DFT results

According to OFR2, La3LuAu4O4 (space group I4mm, No. 107) (remark: doubtful: the gap is so narrow that the bands may be crossed or inverted) has a calculated minimum direct band gap of 0.032 eV. At the hybrid DFT (HSE06) level, NaLiSrBr4 (space group Cm, No. 8) shows a minimum distance from Na to its nearest neighbors of 2.790 Å and a longest center-to-vertex distance in the Na coordination polyhedron of 2.918 Å. At the HSEsol level, IrB (space group P-6m2, No. 187) shows an electronic density of states near the Fermi level (within about 0.2 eV) of 0.285 states/eV per atom, an avg. Fermi velocity vF of 5.719 10⁵ m/s and a total energy with respect to the P4/nmm structure of 9.50 meV per atom. At the HISS level, Mg2Pb3 (space group R-3m, No. 166) (remark: doubtful) shows an electronic density of states near the Fermi level (within about 0.2 eV) of 0.374 states/eV per atom. At the B1WC level, Al5P4As (space group R3m, No. 160) shows a calculated minimum direct band gap of 3.177 eV. At the DFT-PBEsol level, Fe3Ga (space group Immm) shows a total magnetic moment per atom of 1.63 μ_B/atom. At the evGW0@r²SCAN level, ScAlN2 (space group P-4m2) (+2% biaxial strain in the (001) plane, other dimensions held) shows a calculated minimum direct band gap of 4.524 eV. At the hybrid DFT (HSE06) level, Sr2Au3Sn (space group R-3m, No. 166) shows a ΔEf of -0.58 eV per atom. According to hybrid DFT (HSE06), Cs2ZrBr5I (space group I4mm, No. 107) (+0.8% biaxial strain in the (100) plane) has a calculated E_gap of 3.38 eV. According to GFN1-xTB (tight binding), In4N3As (space group Pm) (on the lattice of In4N3P) (remark: without LO-TO splitting) has a highest optical phonon frequency at Γ of 416 cm^-1. According to DFT (r2SCAN), K2TeO4 (space group I-42m, No. 121) (remark: without LO-TO splitting) has a highest optical phonon frequency at Γ of 796 cm^-1. At the SevenNet-0 (machine-learned potential) level, Pb2AlTaO6 (space group Fm-3m, No. 225) (at 4.5 GPa) (remark: without LO-TO splitting) shows a highest optical phonon frequency at Γ of 844 cm^-1.